{"compound": "Sr6PdPt", "space_group": "Amm2", "method": "r2SCAN+rVV10", "stiffness coefficient c11 [GPa]": 33.0, "stiffness coefficient c12 [GPa]": 18.1, "stiffness coefficient c13 [GPa]": 9.6, "stiffness coefficient c22 [GPa]": 47.7, "stiffness coefficient c23 [GPa]": 14.7, "stiffness coefficient c33 [GPa]": 32.0}
{"compound": "CrSi4O10", "space_group": "No. 2", "method": "r2SCAN+U", "stiffness coefficient c45 [GPa]": -5.1, "stiffness coefficient c46 [GPa]": 0.7, "stiffness coefficient c56 [GPa]": -5.0}